Simulation summary

## B2Hf3Ir5 (space group P4/mbm)
LAK results
density of states within about 0.4 eV of the Fermi energy: 0.242 states/eV per atom

## Bi3Sr2 (001) (space group Pnna), thickness t = 9.9 Å
DFT (PBEsol) results
work function Φ: 3.21 eV

## CrNb2Ru (110) (space group P4/mmm), thickness t = 8.7 Å
r2SCAN meta-GGA results
calculated band-gap energy: 0.00 eV

## lithium monophosphide (LiP) (space group P21/c), (010)-oriented surface, thickness t = 4.9 Å
r2SCAN+rVV10 results
calculated direct band gap: 0.255 eV